{"compound": "ScCo2Sn", "space_group": "Fm-3m", "method": "HSE03", "remark": "doubtful", "lowest q = 0 optical phonon frequency ν_opt (minus sign if imaginary) [cm-1]": 154.9}